Computed values

With DFT-PBEsol, we obtain for cobalt at a coherent Σ3 (111)[1-10] twin boundary in face-centered cubic copper (1.51 solutes per nm² of boundary) (remark: the same calculation in r2SCAN missed its lab check; the solute's site lies off the boundary plane) a segregation energy at the most favorable segregation site, referenced to the lowest-energy bulk Cu site (negative means segregation is favorable) of 0.03 eV.